{"compound": "slab of Si(111) whose top-layer atoms are each capped with one H", "system": "etch step (*Si)Si(OH)3 + H2O(g) → *SiH + Si(OH)4(g) (H2O breaking the last Si-Si back bond; once the site has reacted with 2 H2O), supercell cross-section 1.15 nm²", "method": "rev-vdW-DF2//r2SCAN+rVV10", "remark": "r2SCAN+rVV10 missed its lab check on barriers; may include the relief of strain in an etched pit", "reverse barrier (from the adsorbed products) [eV]": 2.52}
{"compound": "α-quartz SiO2(0001) with 9.7 geminal silanols per nm²", "system": "etch step (*O)2SiF2 + Cl2(g) → (*O)SiClF2 + *OCl (Cl2 breaking the Si-O back bond), 1.44 nm² cell", "method": "HSE06-D3(BJ)//r2SCAN+rVV10 with a CCSD(T) cluster correction", "remark": "r2SCAN+rVV10 missed its lab check on barriers; a ligand bridges two atoms, which the equation doesn't show; a lower path may exist", "reverse barrier [eV]": 0.70}